When the band of the antisymmetric C-H stretch of CH3 bonded to Si (6 modes per cell) at the reacting site after the step Si-H* + SiMe3Cl → Si-SiMe3* + HCl on Si(100)-(2×1)-H phase with all dimers doubly occupied as H–Si–Si–H (cell covering 1.2 square nanometres) is calculated with PBEsol (remark: not checked against measurements; the product may have lower forms), the IR intensity per cell from the dynamic dipole normal to the surface is 8.9 km/mol. We ran HSE06-D3(BJ)//r²SCAN+rVV10 on the reaction CH3* + H* → CH4(g) (recombinative desorption) at two top atoms that surface each other across a trough (Ge-CH3 and Ge-H) on otherwise H-covered Si(110) (1.25 nm² cell) (remark: not checked against measurements; a state with two lone dangling bonds may have a lower, spin-polarized form) and found that its reaction energy ΔEr to the isolated products is 1.37 eV, its energy change of reaction up to the adsorbed products is 1.24 eV and its desorption energy of the gas-phase product is 0.13 eV. We ran rev-vdW-DF2 on CH₂NH₂(ads) on NbSi₂(10-12) with Si termination and found that its q_Bader(ads) is -0.62 e, its work-function difference between the surface with and without the adsorbate, one adsorbate per 1.53 nm² is -0.47 eV and its wavenumber of the stiffest harmonic adsorbate mode is 3375 cm⁻¹. When a Zn atom (bonded to 4 O; 3.48 Å from the defect) at interstitial H (charge -1; as H on metal; nearest metals In at 1.8 Å, Ga at 1.9 Å, Zn at 3.3 Å, In at 3.4 Å and In at 3.4 Å) in amorphous In-Ga-Zn oxide (In:Ga:Zn = 2:2:1) is calculated with r2SCAN (remark: such values missed their lab check; a learned potential made the glass; usually not the lowest form at this charge; includes a lasting rearrangement of the glass), the ⁶⁷Zn quadrupolar coupling constant C_Q is 11.7 MHz and the EFG tensor asymmetry is 0.89. When (CH₃)₃CN(ads) on Mo(111) (1.2 nm² of surface per periodic cell) is calculated with rev-vdW-DF2 (remark: not checked against measurements; a forced packing, past saturation), the Ē_f per adsorbate (θ = 5.0 nm⁻², zero of energy: CH₄(g), NH₃(g), H₂(g)) is 2.78 eV. When a Ga atom (with a share of the trapped electrons; neighbours O at 1.91, 1.94, 2.05 and 2.14 Å; nearest metal In at 2.64 Å; 1.76 Å from the defect) at an O vacancy (charge 0; the missing O was bonded to 1 In and 2 Ga; nearest metals In at 1.5 Å, Ga at 1.8 Å, Ga at 2.5 Å, Ga at 3.4 Å and Ga at 3.7 Å) in amorphous In-Ga-O with In:Ga = 1:5 is calculated with r2SCAN (remark: not checked against measurements; a learned potential made the glass; with the core hole its sign may differ), the Ga 1s BE shift (initial state only) vs. mean Ga BE of the defect-free film is 0.28 eV and the initial-state Ga 1s core-level binding energy shift relative to the same atom in the defect-free structure is 0.26 eV. When a Si dangling bond (three Si back bonds) near the interface of La-doped HfO₂/SiO₂/Si(001) (0.7 Å deep in Si, interface 1, top SiO₂/Si(001) interface) is calculated with HSE06 (remark: one site in one model; this method failed its lab check; includes rebonding), the ε_vert(0→-1) − EV(Si) is 1.17 eV, the reorganization energy in the final charge state, q = 0 → -1 is 0.29 eV, the ε_vert(-1→0) − EV(Si) is 0.48 eV, the reorganization energy in the final charge state, q = -1 → 0 is 0.40 eV and the mass-weighted atomic displacement on charge capture or emission, ΔQ (0/-1) is 6.4 amu^½ Å. When the reaction OSiO* → SiO* + O* on Rh(111) is calculated with rev-vdW-DF2, the silicon-oxygen distance in the activated complex (bond being broken) is 2.17 Å, the magnitude of the TS imaginary frequency with the slab atoms held fixed is 211 cm⁻¹, the net Bader charge of the adsorbate at the transition state is -0.26 e and the E_ZPE(TS) − E_ZPE(IS) is -0.03 eV.